{"formula": "Sb4O5S5", "sg": "P-1", "xc": "DFT (PBE)", "V/N [Å³/atom]": 23.6}